First-principles data

r2SCAN+rVV10 with HSE06 band edges run on CdTe (cadmium telluride), potassium substituting for cadmium, each chemical potential set to the energy per atom of the pure element (remark: not checked against measurements) finished: formation energy with Fermi level in mid gap = 0.32 eV, most stable charge with Fermi level in mid gap = -1 e
r2SCAN+rVV10 with HSE06 band edges run on rhombohedral Bi2Se3 in R-3m, lanthanum substituting for bismuth, each chemical potential set to the energy per atom of the pure element (remark: not checked against measurements) finished: formation energy with Fermi level in mid gap = -4.26 eV, most stable charge with Fermi level in mid gap = 0.00 e
rev-vdW-DF2 with HSE06 band edges run on monoclinic As2Se3 in P21/c, interstitial gold, each chemical potential set to the energy per atom of the pure element (remark: a lower state may be missing; not checked against measurements) finished: formation energy with Fermi level in mid gap = 0.82 eV, most stable charge with Fermi level in mid gap = 1 e
r2SCAN+rVV10 with HSE06 band edges run on greenockite (CdS), rhenium substituting for cadmium, each chemical potential set to the energy per atom of the pure element (remark: not checked against measurements) finished: formation energy with Fermi level in mid gap = 3.47 eV, most stable charge with Fermi level in mid gap = 1 e
rev-vdW-DF2 with HSE06 band edges run on Al2SbAs in P-4m2, interstitial ruthenium, ordered structure, atoms exchanged with the bulk elements (remark: a lower state may be missing; not checked against measurements) finished: formation energy with Fermi level in mid gap = 1.86 eV, most stable charge with Fermi level in mid gap = 1 e
r2SCAN with HSE06 band edges run on InAl3As4 in P-43m, Nb on Al's site, an ordered alloy, in the growth that favours it most, with chemical potentials relative to the elements of -0.8 eV for Nb and -0.47 eV for Al (remark: not checked against measurements) finished: formation energy with Fermi level in mid gap = 2.36 eV
r2SCAN with HSE06 band edges run on luzonite AlGa3As4, niobium substituting for aluminum, ordered structure, atoms exchanged with the bulk elements (remark: not checked against measurements) finished: formation energy with Fermi level in mid gap = 2.02 eV, most stable charge with Fermi level in mid gap = 0.00 e
rev-vdW-DF2 with HSE06 band edges run on ZnTe in F-43m, Br on Te's site, with the pure elements as reservoirs (remark: not checked against measurements) finished: formation energy with Fermi level in mid gap = 0.30 eV, most stable charge with Fermi level in mid gap = 1 e
r2SCAN+rVV10 with HSE06 band edges run on stibnite Sb2S3 in Pnma, Zn on Sb's site, on the 4c site with 6 S neighbours at a mean 2.84 Å, with the pure elements as reservoirs (remark: not checked against measurements) finished: formation energy with Fermi level in mid gap = -0.42 eV, most stable charge with Fermi level in mid gap = -1 e
HSE06 run on zircon-type HfSiO4, sodium substituting for silicon, each chemical potential set to the energy per atom of the pure element (remark: not checked against measurements) finished: formation energy with Fermi level in mid gap = 8.50 eV, most stable charge with Fermi level in mid gap = -3 e, formation energy with Fermi level at valence band top (charge +3) = 7.29 eV, formation energy with Fermi level at valence band top (charge +2) = 8.39 eV, formation energy with Fermi level at valence band top (charge +1) = 9.65 eV, formation energy with Fermi level at valence band top (charge 0) = 11.43 eV
r2SCAN with HSE06 band edges run on GaAl3P4 (gallium aluminum phosphide) in P-43m, rhodium substituting for aluminum, ordered structure, atoms exchanged with the bulk elements (remark: not checked against measurements) finished: formation energy with Fermi level in mid gap = 2.46 eV, most stable charge with Fermi level in mid gap = 0.00 e
r2SCAN with HSE06 band edges run on tetragonal perovskite TiPbO3, gold substituting for titanium, each chemical potential set to the energy per atom of the pure element (remark: not checked against measurements) finished: formation energy with Fermi level in mid gap = 9.63 eV, most stable charge with Fermi level in mid gap = -3 e
rev-vdW-DF2 with HSE06 band edges run on galena (PbS) in Fm-3m, Si on S's site, with the pure elements as reservoirs (remark: not checked against measurements) finished: formation energy with Fermi level in mid gap = 2.97 eV, most stable charge with Fermi level in mid gap = -2 e
rev-vdW-DF2 with HSE06 band edges run on PbZrO3 in Pbam, Ge on Pb's site, on the 4g site with 4 O neighbours at a mean 2.50 Å, with the pure elements as reservoirs (remark: not checked against measurements) finished: formation energy with Fermi level in mid gap = 0.30 eV, most stable charge with Fermi level in mid gap = 0.00 e
rev-vdW-DF2 with HSE06 band edges run on Ga7AlAs8 (gallium aluminum arsenide) in F-43m, iridium substituting for gallium, ordered alloy, Wyckoff position 4a, coordinated by 4 As at an average distance of 2.46 Å, chemical potentials referenced to the elemental phases (remark: not checked against measurements) finished: formation energy with Fermi level in mid gap = 2.22 eV, most stable charge with Fermi level in mid gap = 0.00 e
rev-vdW-DF2 with HSE06 band edges run on Al4Sb3As in P-43m, tin substituting for aluminum, ordered structure, atoms exchanged with the bulk elements (remark: not checked against measurements) finished: formation energy with Fermi level in mid gap = 0.86 eV, most stable charge with Fermi level in mid gap = 1 e